1. cinnabar-type mercury selenide [No. 152]: r²SCAN highest zone-center phonon frequency of the computed cell 227.2 cm⁻¹
2. pyrochlore lutetium hafnate [No. 227]: HSE06 computed Eg 4.2 eV
3. trigonal ZrNb2ReS8 [No. 156], (0001) biaxial strain, ε = -1.6%: LDA (remark: doubtful) magnetization M 0.0 μB/atom
4. trigonal TaRe3S4Se4 [No. 156]: rVV10 softest optical mode frequency at q = 0 (negative if unstable) 15.67 cm⁻¹
5. trigonal germanium monosulfide [No. 156], (0001) biaxial strain, ε = -1%: r2SCAN+rVV10 strain perpendicular to the (0001) plane 1.157 %
6. IrSnSe4 [C2/m]: HSE06+D3(BJ) (remark: without LO-TO splitting) ω_max(Γ) 231 cm⁻¹
7. tetragonal yttrium fluoroselenide [No. 129]: r²SCAN computed Eg 1.6 eV
8. chalcopyrite silver aluminum sulfide [No. 122]: r2SCAN+D3(BJ) (remark: doubtful: it includes the strain energy of another functional's geometry) formation energy from the elements -1.0 eV atom⁻¹
9. InAl3P3Sb [Pmm2], -3% biaxial strain in the (001) plane: r2SCAN-L strain energy 15.44 meV atom⁻¹, average of the two in-plane principal stresses (tension taken as positive) -3.600 GPa
10. tetragonal Mg2Zr2Cd [No. 139]: PBEsol average volume per atom 21 Å3/atom
11. cubic ZrCoNi4 [No. 216], under 2.5 GPa pressure: r²SCAN magnetization M 0.4 μB/atom
12. tetragonal Mg4Mn4Si3Ge [No. 107], uniaxial strain ∥ [110]: +0.5%: PBEsol (remark: not the ground state) softest optical mode frequency at q = 0 (negative if unstable) 113.3 cm⁻¹